DFT results

cubic K2SnCl6 by DFT-LDA (remark: doubtful: it includes the strain energy of another functional's geometry) => relative energy E_rel (reference: P4/mnc structure) 5.77 meV atom⁻¹